Simulation summary

Compound & Case & Functional & Remark & Result \\
\hline
VSTe & sheet & PBEsol & doubtful & z$_{max}$ − z$_{min}$ of the atomic positions 3.184 angstrom; lattice parameter a 3.337 angstrom; average of the 3 shortest interatomic distances from the V site 2.328 angstrom \\
CaH4ZnO4 & sheet, -0.5% biaxial strain in its plane & PBE & - & z$_{max}$ − z$_{min}$ of the atomic positions 4.141 angstrom; minimum first-shell coordination distance d$_{min}$ of H 0.968 angstrom; maximum first-shell bond length around hydrogen 0.969 angstrom \\
TiTe$_{2}$ & sheet & PBEsol & - & z$_{max}$ − z$_{min}$ of the atomic positions 3.504 angstrom; lattice parameter a 3.656 angstrom; average of the 6 shortest interatomic distances from the Ti site 2.743 angstrom \\
CdH2O2 & sheet & PBE & - & z$_{max}$ − z$_{min}$ of the atomic positions 4.142 angstrom; lattice parameter a 3.581 angstrom; average of the 6 shortest interatomic distances from the Cd site 2.342 angstrom \\
GaS & sheet & PBEsol & - & z$_{max}$ − z$_{min}$ of the atomic positions 4.618 angstrom; lattice parameter a 3.563 angstrom \\
Ga$_{3}$As$_{3}$H$_{2}$ & sheet, in the unit cell of Ga$_{3}$P$_{3}$H$_{2}$ & PBEsol & - & z$_{max}$ − z$_{min}$ of the atomic positions 10.64 angstrom; average first-shell bond length around the As site 2.116 angstrom \\
SbSBr & sheet, in the unit cell of NiSBr & LDA & doubtful & z$_{max}$ − z$_{min}$ of the atomic positions 8.091 angstrom \\